{"formula": "SnZrSe4", "sg": "Imm2", "xc": "the RPA on the rivals' mixture (on r²SCAN's orbitals)", "energy above the rivals' mixture by the RPA [meV per atom]": 41}
{"formula": "Fe3TbB2", "sg": "P6/mmm", "xc": "r²SCAN+DMFT at 600 K with a fixed double counting, paramagnetic, from the conductivity under 0.5 eV", "plasma energy of the conductivity under 0.5 eV by DMFT [eV]": 4.45}